DFT results

amorphous InGaZnO₄, O atom (bonded to 2 Ga and 1 Zn; 3.77 Å from the defect) at an O vacancy holding one H (charge -1; as H on metal; the missing O was bonded to 1 Ga and 2 Zn; nearest metals Zn at 1.9 Å, Ga at 2.0 Å, Zn at 2.1 Å, Ga at 2.6 Å and Zn at 2.9 Å) by LAK on r²SCAN geometries (remark: such values missed their lab check; a learned potential made the glass; metals trap two of the electrons, and in HSE06 such forms are almost never as stable as charge +1; includes a lasting rearrangement of the glass) → ¹⁷O quadrupolar coupling constant C_Q 4.96 MHz